DFT results

Compound	Space group	System	Functional	Remark	Result
monoclinic HfO₂	-	Ta_Hf center, charge -1, spin 1, about C1 symmetry, nucleus: Hf with 7 O at 2.04 to 2.26 Å, 3.39 Å from the atom with the most spin	HSE06	hardly checked against measurements for such a metal; the isotropic part lacks core polarization	Hf-177 isotropic HFCC 6.11 MHz; ¹⁷⁷Hf dipolar HFC A_dip (A∥ = A_iso + 2A_dip) -0.13 MHz
a-InGaZnO₄ (cooling rate 3 K/ps)	-	O atom (bonded to 2 In, 1 Ga and 1 Zn at 1.90 to 2.25 Å), non-defective cell, melt-quench realization 7	r2SCAN	such values missed their lab check; a learned potential made the glass	C_Q (e²qQ/h) of ¹⁷O 4.30 MHz; η (EFG) 0.69
bare cobalt(0001)	-	reaction MoOCl4 → MoCl4* + O*, 0.84 nm² periodic slab model	RPBE//r²SCAN+rVV10	r2SCAN+rVV10 missed its lab check on barriers; other bonds change too; the path was followed in a higher electronic state	apparent barrier (transition state vs. separated reactants) -0.75 eV
hcp Ti	-	Nᵢ center, at the energy minimum of the migration path	RPBE	the same calculation in PBEsol missed its lab check	lowest principal elastic dipole moment (positive sign: defect expands the lattice) 2.4 eV; intermediate eigenvalue of the elastic dipole tensor (positive for lattice expansion) 2.4 eV; largest eigenvalue of the defect force-dipole tensor (positive when the defect expands the lattice) 3.8 eV
Sc(CH₃NCH₂)(N(CH₃)₂) surface species on Al/Sc-terminated Al₃Sc(111)	-	-	optB88-vdW//rev-vdW-DF2	the same calculation in rev-vdW-DF2 missed its lab check	formation energy referenced to solid Sc and gas-phase CH₄, NH₃ and H₂ 1.30 eV
the gas-phase dissociation BHFCl⁺ → BHF + Cl⁺	-	-	ωB97M-V//ωB97X-D3(BJ)	not checked against measurements	0 K dissociation energy 6.45 eV
single Ni atom adsorbed on Ni(100)	-	-	transition-state theory on RPBE	the same calculation in r2SCAN+rVV10 missed its lab check on barriers; the prefactor is assumed, and may be tenfold off	surface exchange rate per path for the adatom at 25 °C 8e-06 s⁻¹; surface exchange rate per path for the adatom at 100 °C 0.028 s⁻¹; surface exchange rate per path for the adatom at 250 °C 310 s⁻¹; surface exchange rate per path for the adatom at 400 °C 54000 s⁻¹
P at the (10-11)[1-210] symmetric tilt grain boundary in hcp Ru	-	substituting for Ru, 2.53 solute atoms per nm²	r2SCAN	-	shortest P–Ru interatomic distance 2.44 Å; Bader charge q_B of the P impurity -0.36 e; GB expansion along the plane normal, referenced to the clean GB -0.07 Å
Si-terminated NbSi₂(101̄2) with one Nb atom 0.7 Å below the surface replaced by B	-	B displaced from the lattice site after relaxation	rev-vdW-DF2	metastable, as the impurity lies over 1 eV lower away from the site	vertical offset of B above the highest atoms of the clean substrate -1.03 Å; Δr(B) relative to the lattice site 1.21 Å; shortest B–Si distance 2.05 Å; shortest B–Nb distance 2.25 Å; net Bader charge of B -1.22 e; maximum host-atom displacement 0.89 Å
short-circuited ZrB₂(0001)/Al₀.₇₅Sc₀.₂₅N(0001)/ZrB₂(0001) capacitor with a wurtzite film and Zr-terminated electrodes	-	8 cation planes thick, ordered alloy with zigzag chains of the rarer cation, AlB2-type ZrB2 strained to fit the film, abrupt single-domain model, at the interface that the polarization points away from	r²SCAN+rVV10	not checked against measurements	2D density of N(film)···Zr(electrode) close contacts 33.4 per nm²; shortest N(film)–Zr(electrode) distance 2.43 Å; average N(film)–Zr(electrode) bond length 2.53 Å; 2D density of Al(film)···Zr(electrode) close contacts 25.1 per nm²; shortest Al(film)–Zr(electrode) distance 3.00 Å; average Al(film)–Zr(electrode) bond length 3.01 Å
gas-phase dissociative ionization e⁻ + Ru(NMe2) → Ru + NMe2⁺ + 2 e⁻	-	-	B2GP-PLYP-D3(BJ)//ωB97X-D3(BJ)	not checked against measurements; an atom's spin-orbit lowering may be too small; a ground state's spin is unsure; the ion is taken intact, though it has a lower isomer	reaction threshold energy from thermochemistry at 0 K 11.10 eV
SiH₃(a) → SiH₂(a) + H(a) on the Rh(111) facet	-	-	harmonic transition-state theory on RPBE//rev-vdW-DF2	a bond is so stretched that an adsorbate may be little more than its pieces; no saddle, as the path falls straight to the products; a reactant or product has no intact minimum; further bonds break past the saddle	log₁₀(k_−1/s⁻¹), reverse step, per site with θ = 1 for each reacting adsorbate, T = 300 °C 6.5
the aqueous conversion of [Zn(C4H5NO4)(H2O)3] (octahedral, singlet, ligand bound by 1 amine N and 2 carboxyl O) to [Zn(C4H5NO4)(H2O)4] (octahedral, singlet, ligand bound by 1 amine N and 1 carboxyl O)	-	balanced by liquid water; ligand, in any protonation state: L-aspartate	ωB97M-V/SMD//B3LYP-D4 with 12 explicit outer waters and a learned potential's vibrations	not checked against measurements; unsure by about 10 kJ/mol	standard Gibbs free energy change at 25 °C 7.0 kJ/mol
Q³ α-cristobalite SiO₂(101) surface (4.9 SiOH nm⁻²)	-	band of the antisymmetric Si-O stretch of O bonded to two Si (one mode per cell) at the reacting site after the step O-SiH2I* + H2O → O-SiH2(OH)* + HI (earlier: SiH2I2 binds at O-H and loses I as HI), slab model with a cell area of 1.6 nm²	PBEsol	not checked against measurements; the product may have lower forms; rough, from few k-points	IR intensity per cell summed over both in-plane directions 100 km/mol
0.5 ML O(3-fold hollow)/Mo(110)-(2×1)	-	N atom (bonded to 2 C and Zr, and to 2 Mo of the surface) of intact adsorbed Zr(NMe2)4, coverage 0.89 × 10¹⁴ cm⁻²	r²SCAN ΔSCF on r²SCAN+rVV10 geometries	its lab check passed, but had no case like this; partly dissociated, with a bond stretched by over 18%	Fermi-referenced N 1s XPS binding energy calibrated to a single measured peak 398.45 eV
loss of one H atom from adsorbed AlH(CH₃)₂Cl to the surface, forming Al(CH₃)₂Cl* and H*, on Al-terminated Al₃Ti(110)	-	-	harmonic transition-state theory on RPBE//rev-vdW-DF2	no saddle was found on the path	lg(k_fwd/s⁻¹) at 200 °C 12.3; lg(k_fwd/s⁻¹) at 300 °C 12.7; lg(k_fwd/s⁻¹) at 400 °C 12.9
Lu₂Cu₂In	P4/mbm	r²SCAN geometry	HSE06	-	Sharvin conductance per unit area through the (001) plane 0.748 ×10¹⁵ S/m²; Sharvin conductance per unit area through the (100) plane 0.461 ×10¹⁵ S/m²; Sharvin conductance per unit area through the (110) plane 0.439 ×10¹⁵ S/m²; Sharvin conductance per unit area through the (101) plane 0.745 ×10¹⁵ S/m²; Sharvin conductance per unit area through the (111) plane 0.725 ×10¹⁵ S/m²
the 180° domain wall on (10-10) in wurtzite LiI	-	the zigzag inversion boundary IDB*, at -3% biaxial strain across the polar axis	r2SCAN	not checked against measurements	areal energy density of the domain wall 30.6 mJ/m²; E_a for one-step motion of the whole domain wall, per unit area 76.7 mJ/m²; ΔP between the adjacent domains 48.6 μC/cm2
aqueous-phase ligand substitution step [Ru(H₂O)₆]²⁺ + C₃H₄N₂ ⇄ [Ru(C₃H₄N₂)(H₂O)₅]²⁺ + H₂O	-	ligand, in any protonation state: pyrazole	PBE0-D3(BJ)/SMD//B3LYP-D4 with 12 explicit outer waters	the same calculation in ωB97M-V/SMD missed its lab check; the method's mean absolute error on like measurements is 2.2 log units; a structure keeps a stray imaginary mode	log10 of the stability constant at 25 °C 9.9
gas-phase dissociative ionization e⁻ + Sn(OH)(acac) → Sn(acac) + OH⁺ + 2 e⁻	-	acac: acetylacetonato	PBE0-D3(BJ)//ωB97X-D3(BJ)	not checked against measurements	reaction threshold energy from thermochemistry at 0 K 16.88 eV
Sc-doped monoclinic ZrO₂ (P21/c) with Sc on 6.25% of cation sites and charge-compensating vacancies on 1.56% of O sites	-	film constrained in plane to the (001) net of the polar phase, biaxially strained by 0%, own lowest-energy orientation, alloy modeled by one Zr₃₀Sc₂O₆₃ SQS	HSE06 on r²SCAN+rVV10 geometries	not checked against measurements	relative energy with respect to the ferroelectric Pca2_1 film -53.2 meV per formula unit
near-interface Si dangling bond with three O back-bonds at SiO₂/Si-strained Si₀.₅Ge₀.₅(001)	-	3.6 Å into the amorphous SiO2 from interface 2, total charge +1, reaction: Si-H + H on an anion → bare Si + H2	HISS	one path at one site in one model; the same calculation in HSE06 missed its lab check	energy barrier from the initial state to the transition state 0.87 eV; barrier height for the reverse reaction 0.43 eV; reaction energy 0.44 eV
intermediate in the aqueous cleavage of the Si-Si bond of Si(OH)-Si across the dimer of a nine-atom cage cut from Si(100) and capped with H (a cluster model of silicon) by water	-	3 further explicit waters, in pure water, direct path with no adduct; at this point: with the bond broken and a new group on the center	ωB97M-V/SMD//B3LYP-D4	-	IAO charge on the central Si atom 1.06 e; leaving Si atom charge (IAO) -0.39 e
gaseous Ta(NH2)2	-	name: diamidotantalum	r²SCAN-D4//ωB97X-D3(BJ)	not checked against measurements; a ground state's spin is unsure	adiabatic ionization energy (AIE) 6.21 eV
[RhCl(CO)₂]2/purge/Si₂H₆/purge sequence for thermal RhSi ALD on MnP-structured RhSi(011) with Si termination (cell axes b < a < c)	-	doses: 10 Pa for 2 s then 100 Pa for 10 s, with 5 s purges	a mean-field microkinetic model on optB88-vdW//rev-vdW-DF2 (worse than guessing on published processes)	this model missed its lab check; growth from the precursor alone may be false; the model has no sink for the precursor's carbon, so any that stays limits growth; some by-products' volatility is assumed; saturation is unsure, as dense layers rebuild the surface; self-limited growth	net Rh GPC at 200 °C 5.2 atoms/nm²; net Si GPC at 200 °C 6.9 atoms/nm²
clean TiN(100)	-	reaction [C4H9S]* + Zr(NMe2)4 → NMe2* + [C4H9S]Zr(NMe2)3 (Zr(NMe2)4 = tetrakis(dimethylamido)zirconium) at a full inhibitor layer of butanethiol (bound by BuSH → C4H9S* + ½ H2; 5.6 per nm²), supercell area 1.78 nm², p_gas = 10 Pa	transition-state theory on rev-vdW-DF2//r²SCAN+rVV10	not checked against measurements; from a constrained structure, not a true saddle; the reference layer relaxed to a lower form; with estimated vibrations	log10 of the first-order rate constant for reaction of the adsorbed species, in s⁻¹, at 250 °C -56.4
non-crystalline Ga₂O₃	-	O atom (bonded to 3 Ga; 3.47 Å from the defect) at interstitial H (charge +1; as a hydroxyl; nearest metals Ga at 2.4 Å, Ga at 2.5 Å, Ga at 2.7 Å, Ga at 3.1 Å and Ga at 3.3 Å)	HSE06 on r²SCAN geometries	such values missed their lab check; a learned potential made the glass; includes a lasting rearrangement of the glass	C_Q (e²qQ/h) of ¹⁷O 7.13 MHz
solid Rh2(C14H18)(CO)4 (C14H18 has SMILES CC1=C(C)C2=C(C)C(C)=C(C)C2=C1C)	-	molecular crystal, space group P21/c, Z = 4 in the primitive cell	rev-vdW-DF2	this method missed its lab check on differences between like compounds; this functional's sublimation energies depend on the pseudopotentials	static-lattice sublimation energy 121.9 kJ/mol; ΔH_subl at 298 K (est., static energy less 2RT) 117.0 kJ/mol; energy cost of breaking up the lattice into free molecules without geometry relaxation 124.6 kJ/mol; molecular relaxation energy (gas-phase minimum minus isolated molecule at its crystal geometry) -2.7 kJ/mol
amorphous multicomponent oxide with In, Ga and Zn cations in a mole ratio of 4:2:3	-	O atom (bonded to 2 In, 1 Ga and 1 Zn at 1.83 to 2.33 Å), non-defective cell, melt-quench realization 3	r2SCAN	such values missed their lab check; a learned potential made the glass	C_Q (e²qQ/h) of ¹⁷O -3.78 MHz; η (EFG) 0.22
an isolated pair of neutral Sr and Pd atoms	-	lowest electronic state found, classical scattering by the repulsive part of the potential, Pd striking Sr at rest, by laboratory energy	scalar-relativistic r²SCAN	not checked against measurements	S_n at 221 eV 506 eV Å²; S_n at 664 eV 997 eV Å²; S_n at 2215 eV 1910 eV Å²; S_n at 6644 eV 3010 eV Å²
gaseous Ti(OMe)3	-	name: trimethoxotitanium	ωB97M-V//ωB97X-D3(BJ)	more diffuse functions might bind the anion more	titanium 3d content of the orbital containing the added electron in the relaxed negative ion 65 %; titanium 4s content of the orbital containing the added electron in the relaxed negative ion 30 %; excess-electron orbital weight outside the occupied free-atom shells (relaxed anion) 4 %; root-mean-square (RMS) radius of the orbital occupied by the extra electron in the geometry-optimized anion 1.9 Å
Si(111) with a full monolayer of F, one bound to each top Si atom	-	surface Si atom (bonded to 4 Si; 2.4 Å below the surface's top heavy atom; one of 9 alike)	HSE06 ΔSCF on r²SCAN+rVV10 geometries	an idealized termination	Si 2p3/2 CEBE (vs. vacuum, calibrated to one measured line) 105.90 eV; XPS chemical shift of Si 2p3/2 from the substrate component -0.28 eV